{"compound": "TiNb3N2", "space_group": "Imm2", "method": "PET-OMat-S (machine-learned potential)", "remark": "without LO-TO splitting", "top zone-centre optical mode [cm-1]": 602}
{"compound": "LiAu2N", "space_group": "P4/mmm", "method": "MACE-MPA-0 (machine-learned potential)", "remark": "without LO-TO splitting", "top zone-centre optical mode [cm-1]": 564}
{"compound": "W3Ag", "space_group": "P2/m", "method": "EAM (force field)", "remark": "without LO-TO splitting", "top zone-centre optical mode [cm-1]": 223}
{"compound": "KO4Cl", "space_group": "F-43m", "method": "DFT-PBE", "remark": "without LO-TO splitting", "top zone-centre optical mode [cm-1]": 1016}
{"compound": "TaVN2", "space_group": "P-6m2", "method": "DFT-PBEsol", "remark": "without LO-TO splitting", "top zone-centre optical mode [cm-1]": 652}
{"compound": "InGaN2", "space_group": "R3m", "method": "DFT-r2SCAN", "remark": "without LO-TO splitting", "top zone-centre optical mode [cm-1]": 663}
{"compound": "WC-type MoN", "system": "uniaxial strain ε = -1% along [1-100]", "method": "DFT-PBEsol", "remark": "without LO-TO splitting", "top zone-centre optical mode [cm-1]": 515}
{"compound": "ZrGeSi4O12", "space_group": "C2", "method": "MACE-MPA-0+D3(BJ) (machine-learned potential)", "remark": "without LO-TO splitting", "top zone-centre optical mode [cm-1]": 1073}